DFT results

According to DFT-PBEsol, the chalcopyrite copper indium sulfide (110) surface (slab thickness = 7.8 Å) has a nearest-neighbor distance averaged over all atoms of 2.282 angstrom, a separation of the film's two opposite outermost atomic planes of 6.239 angstrom and a shortest interatomic distance of 2.185 angstrom.
At the DFT (LDA) level, the rhombohedral ScNbCo$_2$Sb$_2$ (11-20) surface in R3m (slab thickness = 8.3 Å) shows a nearest-neighbor distance averaged over all atoms of 2.429 angstrom, a separation of the film's two opposite outermost atomic planes of 6.658 angstrom and a shortest interatomic distance of 2.301 angstrom.